Simulation summary

When MgPd2Tl2Pb (R3m) is calculated with r²SCAN, the crystallographic density D$_{x}$ is 10.09 g/cm3, the formation energy ΔE$_{cp}$ relative to the most competing phases is 90 meV/atom, the cohesive energy per atom is 3.06 eV atom⁻¹ and the DOS at the Fermi level is 0.34 per eV per atom.